Calculated properties

r2SCAN+rVV10 predicts that SiSe$_3$ (P2$_1$/m, #11) has a formation energy from the elements of -0.1 eV per atom.
r2SCAN gives CoMo$_2$Ru$_3$ (P$\bar{6}$m2, #187) a DOS within ~0.2 eV of E$_F$ of 0.925 states/eV per atom, a DOS spin polarization near E$_F$ of -17.12 % and a maximum atom-resolved spin moment of 1.889 Bohr magnetons.
r2SCAN gives Ti$_2$Co$_4$GeAl (P4/mmm, #123) a DOS within ~0.2 eV of E$_F$ of 0.329 states/eV per atom, a DOS spin polarization near E$_F$ of 97.88 % and a maximum atom-resolved spin moment of 1.041 Bohr magnetons.
PET-MAD-S 1.6 (machine-learned potential) predicts that InGaNAs (Pm, #6) has an elastic-constant Debye temperature T$_D$ of 320.7 K.
PBEsol+SOC predicts that CeLi$_2$Zn$_3$ (P6/mmm, #191) has a DOS within ~0.2 eV of E$_F$ of 1.621 states/eV per atom, a maximum atom-resolved spin moment of 0.682 Bohr magnetons and a magnitude of the largest atomic orbital magnetic moment of 0.727 Bohr magnetons.
MEAM (force field) predicts that V$_7$Ni (Im$\bar{3}$m, #229) has a lowest optical phonon frequency at Γ (imaginary shown as negative) of 124.7 1/cm.
rev-vdW-DF2 gives VW$_3$Se$_8$ (Pmm2, #25) (-1.5% biaxial strain in the (010) plane, other dimensions held) a computed E$_g$ of 0.0 eV.
r2SCAN predicts that Mg$_4$PdZn$_2$ (R$\bar{3}$m, #166) has a formation energy from the elements of -0.2 eV per atom.
r2SCAN gives Cr$_2$ZnGa (I4/mmm, #139) (remark: doubtful) a DOS within ~0.4 eV of E$_F$ of 0.484 states/eV per atom and a maximum atom-resolved spin moment of 2.772 Bohr magnetons.
HSE06 gives Ta6O (C2/m) (at 3 GPa) a DOS within ~0.4 eV of E$_F$ of 0.413 states/eV per atom.
SevenNet-l3i5 (machine-learned potential) gives Hf$_3$WCo$_2$Ge$_3$ (Amm2, #38) a lowest optical phonon frequency at Γ (imaginary shown as negative) of 67.26 1/cm.
HSE06 predicts that Zr$_{10}$CrW (P$\bar{1}$, #2) (+1.6% biaxial strain in the (001) plane, other dimensions held) has a DOS within ~0.4 eV of E$_F$ of 0.992 states/eV per atom.
r2SCAN+rVV10 gives ZnHgSe$_2$ (P2$_1$/m, #11) a m$_h$* (harmonic average over directions) of 0.218 m0.
SevenNet-l3i5 (machine-learned potential) gives Ti2TaSn (P42/mmc) (+2% biaxial strain in the (001) plane) an energy difference ΔE with respect to the unstrained lattice of 10.26 meV/atom and a mean biaxial stress (tension positive) of 4.433 GPa.
AM05 predicts that MgPb2SSe2 (Cmc21) has an electron effective mass m* of 0.18 m0.
LDA+U gives KFeO$_6$I (P312, #149) (at 5 GPa) (remark: doubtful: it relaxed to a cell whose proportions differ from the given one's by over 8%) a maximum atom-resolved spin moment of 3.571 Bohr magnetons.
r2SCAN gives Pb$_2$CaNP (P4/mmm, #123) a ρ of 7.199 g cm⁻³, a mean NN distance of 2.614 Å, a unit-cell edge length a of 4.948 Å, a cell parameter along the c axis of 4.706 Å and a mean distance d$_{avg}$ of the 12 nearest atoms from the P site of 3.442 Å.
r2SCAN predicts that AgMnTiTe4 (Imma) has a DOS within ~0.4 eV of E$_F$ of 0.402 states/eV per atom and a maximum atom-resolved spin moment of 4.152 Bohr magnetons.
HSE06 predicts that Ti$_4$ZnCd (Pmmn, #59) has a lowest optical phonon frequency at Γ (imaginary shown as negative) of 74.30 1/cm.
LDA gives titanium nitride bromide (R$\bar{3}$m, #166) a modulus of rigidity (Hill average) of 26.39 GPa, an E$_{Hill}$ of 68.89 GPa, a stiffness matrix element C11 of 187.4 GPa, a stiffness matrix element C12 of 78.45 GPa and a stiffness matrix element C13 of 19.15 GPa.
TM gives 2H-tungsten ditelluride (at 1 GPa) an electron effective mass m* of 0.42 m0.
r2SCAN predicts that LuCo$_5$ (P6/mmm, #191) has a computed E$_g$ of 0.0 eV.
PBEsol gives LuCuAl4Ge2 (R-3m) a DOS within ~0.2 eV of E$_F$ of 0.162 states/eV per atom, a modulus of rigidity (Hill average) of 55.76 GPa, an E$_{Hill}$ of 138.3 GPa, a stiffness matrix element C11 of 166.6 GPa, a stiffness matrix element C12 of 63.85 GPa and a stiffness matrix element C13 of 45.10 GPa.
r2SCAN predicts that AuNi$_2$InSn$_4$ (P$\bar{3}$m1, #164) (+0.5% biaxial strain in the (11-20) plane) has a unit-cell edge length a of 4.250 Å, a cell parameter along the c axis of 10.68 Å, a ρ of 9.026 g cm⁻³, a mean NN distance of 2.645 Å, a minimum distance from In to its nearest neighbors of 2.680 Å and a longest In–neighbour distance in the first coordination sphere of 2.680 Å.